Simulation summary

B3LYP-D4/C-PCM with no outer waters predicts that [Sn(C₅H₇O₂)(OH)₃(H₂O)] in water (distorted octahedral, singlet, ligand bound by 2 carbonyl O; ligand, in any protonation state: acetylacetonate) has a shortest bond length from Sn to the ligand's carbonyl O of 2.110 Å, a longest bond length from Sn to the ligand's carbonyl O of 2.121 Å, a shortest bond length from Sn to hydroxide of 2.017 Å, a longest bond length from Sn to hydroxide of 2.025 Å and a bond length from Sn to water of 2.314 Å.